Computed values

formula & functional & remark & log₁₀ of the forward rate constant kf (s⁻¹) at 200 °C & log₁₀ of the forward rate constant kf (s⁻¹) at 300 °C & log₁₀ of the forward rate constant kf (s⁻¹) at 400 °C & log₁₀(k_−1/s⁻¹), reverse step, per site with θ = 1 for each reacting adsorbate, T = 300 °C \\
\hline
cyclo[C(C(CH)(CH3))CHCHC(CH3)CHCH]_ad → cyclo[C(C(CH)(CH3))CHCHC(CH2)CHCH]_ad + H_ad on the (10-11) surface of Ru & harmonic transition-state theory on RPBE//rev-vdW-DF2 & - & 10.3 & 10.7 & 11.0 & 7.1 \\
dissociation of adsorbed SiCl2OCH(CH3)2 into adsorbed CH3CH(CH3)O and SiCl2 on Si-terminated C49 TiSi2(021) (lattice parameters a < c < b) & harmonic transition-state theory on r2SCAN+rVV10//rev-vdW-DF2 & the same calculation in rev-vdW-DF2 missed its lab check on barriers & 6.3 & 7.6 & 8.5 & 3.0 \\